When Ga2InAl5N8 (Cm, no. 8) is calculated with DFT-PBEsol, the hole conductivity effective mass (directional harmonic mean) is 0.602 m_e and the enthalpy of mixing ΔH_mix from the Pm end members In3GaN4 and Al3GaN4 is 24.62 meV atom⁻¹.